Simulation summary

AlW3V4 [Pmmm, no. 47] / DFT-r2SCAN / V 3d orbital occupancy per atom 3.9 / DOS-weighted average of E − E_F over occupied V 3d states -1.72 eV / W 5d orbital occupancy per atom 5.1 / DOS-weighted average of E − E_F over occupied W 5d states -2.25 eV / Al 3p orbital occupancy per atom 2.5 / DOS-weighted average of E − E_F over occupied Al 3p states -3.02 eV
La2MgNi4Si3 [P-4m2] / DFT-r2SCAN (remark: metallic, and in good metals electrons carry most of the heat) / ratio of bulk modulus to shear modulus 2.56 / compressional wave velocity 5.32 km/s / shear wave velocity 2.70 km/s / mean sound velocity v_m 3.02 km/s / Debye temperature T_D 352 K / κ_min 0.91 W/mK
GaSbO4 [Cmmm] / DFT-r2SCAN / Sb 5p orbital occupancy per atom 1.1 / barycentre of the filled part of the Sb 5p band referenced to the valence band edge E_v -5.02 eV / O 2p orbital occupancy per atom 5.0 / barycentre of the filled part of the O 2p band referenced to the valence band edge E_v -2.82 eV
Sc2Au4Zn3 [C2/m] / DFT-r2SCAN / electronic DOS at the Fermi energy 0.45 per eV per atom
AlMgY3S7 [P63, no. 173] / r²SCAN shifted to the HSE06 gap / direct absorption onset at α = 1 μm⁻¹ 3.91 eV / theoretical excess of the optical onset over the energy gap 0.39 eV / direct absorption onset at α = 10 μm⁻¹ 4.11 eV / direct-transition absorption coefficient α(589 nm) 0.00 per μm / limiting efficiency of a 0.5-micrometre-thick solar cell based on the direct absorption spectrum 0.1 %
IrNbTa2 [Fm-3m, no. 225] / DFT-r2SCAN / Ta 5d orbital occupancy per atom 3.8 / DOS-weighted average of E − E_F over occupied Ta 5d states -2.98 eV / Nb 4d orbital occupancy per atom 4.6 / DOS-weighted average of E − E_F over occupied Nb 4d states -2.24 eV / Ir 5d orbital occupancy per atom 7.7 / DOS-weighted average of E − E_F over occupied Ir 5d states -4.19 eV
AuPt2Sr8 [C2/m, no. 12] / DFT-r2SCAN / ω_p 2.06 eV / root-mean-square Fermi velocity 3.17 ×10⁵ m/s / figure of merit ρ_0λ 40.7 ×10⁻¹⁶ Ω m² / lowest plasma frequency ω_p 1.98 eV / largest principal value of ω_p 2.20 eV / product of bulk resistivity and mean free path (ρ_0λ) along the optimal axis 40.1 ×10⁻¹⁶ Ω m²
GaIrRuGe [F-43m, no. 216] / DFT-HSE06 / theoretical energy gap 0.00 eV
SnCoYLa2 [P4/mmm, no. 123] / DFT-r2SCAN / ω_p 3.83 eV / root-mean-square Fermi velocity 5.75 ×10⁵ m/s / figure of merit ρ_0λ 19.7 ×10⁻¹⁶ Ω m² / lowest plasma frequency ω_p 3.48 eV / largest principal value of ω_p 3.99 eV / product of bulk resistivity and mean free path (ρ_0λ) along the optimal axis 18.7 ×10⁻¹⁶ Ω m²
Y2P4O13 [C2221, no. 20] / DFT-r2SCAN / band gap pressure coefficient 54.3 meV/GPa / theoretical hydrostatic deformation potential of the gap (dE_g/dlnV) -4.10 eV / theoretical logarithmic volume derivative of the minimum direct bandgap -4.10 eV / B 75.5 GPa
Pt4RuW [C2/m, no. 12] / DFT-r2SCAN / magnetization M 0.13 μB/atom
Sr6TeSe3S2 [C2/m, no. 12] / DFT-r2SCAN / r²SCAN bandgap excluding SOC 2.37 eV